Compound; System; Functional; Remark; Energy of the transition state relative to the gas-phase reactant [eV]
HCOOH(a) → HCOO(a) + H(a) on Rh(111) precovered with 1.3 hexafluoroacetylacetonato ligands/nm²; 1.57 nm² cell, hfac: hexafluoroacetylacetonate; optB88-vdW//rev-vdW-DF2; "the same calculation in rev-vdW-DF2 missed its lab check on clean surfaces' barriers; any barrier to entering the layer is left out"; -0.47